formula  symmetry  case  theory  remark  result  expt.
CrTiCN  R3m  -  PET-OMat-S (machine-learned potential)  -  frequency of the lowest Γ-point optical mode (negative values denote imaginary frequencies) 137.9 1/cm  -
Cu2InGaO4  P2/m  -  PBEsol  -  frequency of the lowest Γ-point optical mode (negative values denote imaginary frequencies) 49.05 1/cm  -
Mg-Pd-Ag compound Mg₂PdAg  P4/mmm  -  PET-OMat-S (machine-learned potential)  -  frequency of the lowest Γ-point optical mode (negative values denote imaginary frequencies) 93.03 1/cm  -
defect chalcopyrite zinc gallium selenide  -  (001) biaxial strain, ε = +1%  PBEsol  -  frequency of the lowest Γ-point optical mode (negative values denote imaginary frequencies) 77.14 1/cm; mean electronic dielectric constant ε∞ 7.963; long-wavelength index of refraction (isotropic average) 2.822  -
ZrSiO₄ (zirconium silicate)  Cmmm  -  PBE  -  frequency of the lowest Γ-point optical mode (negative values denote imaginary frequencies) 144.3 1/cm; mean electronic dielectric constant ε∞ 4.571  ZrSiO4 (phase not stated): electronic permittivity 3.8 (refractive index squared)
Ru-Pt-Cu-Al compound Ru₂PtCuAl₂  P4mm  -  SevenNet-0 (machine-learned potential)  not the ground state  frequency of the lowest Γ-point optical mode (negative values denote imaginary frequencies) 76.18 1/cm  -
ZnSiSb2  P3m1  -  PBEsol  -  frequency of the lowest Γ-point optical mode (negative values denote imaginary frequencies) 37.26 1/cm  -
MnFeBi  P-62m  -  PET-OMat-S (machine-learned potential)  -  frequency of the lowest Γ-point optical mode (negative values denote imaginary frequencies) -53.87 1/cm  -